First-principles data

Compound	Case	Method	Remark	Initial-state O 1s binding energy relative to the average for oxygen in the defect-free film [eV]	Initial-state ΔBE(O 1s) vs. the same atom without the defect [eV]
amorphous In-Zn-O with In:Zn = 1:2	O atom (bonded to 2 In and 2 Zn; 1.56 Å from the defect) at an O vacancy (charge +2; the missing O was bonded to 2 In and 2 Zn; nearest metals Zn at 2.1 Å, Zn at 2.3 Å, In at 2.4 Å, In at 2.4 Å and Zn at 2.8 Å)	r2SCAN	not checked against measurements; a learned potential made the glass; includes a lasting rearrangement of the glass; without the cell's charged background, about 0.2 eV higher per unit of positive charge; with the core hole its sign may differ	0.11	0.25
In-Ga-Zn oxide (amorphous, 2:3:1 metal atomic ratio)	O atom (bonded to 3 Ga; 2.59 Å from the defect) at an O vacancy (charge +2; the missing O was bonded to 2 Ga and 1 Zn; nearest metals Ga at 1.7 Å, Ga at 2.3 Å, Zn at 2.5 Å, Ga at 3.4 Å and Zn at 3.7 Å)	r2SCAN	not checked against measurements; a learned potential made the glass; includes a lasting rearrangement of the glass; without the cell's charged background, about 0.2 eV higher per unit of positive charge; with the core hole its sign may differ	0.22	-0.07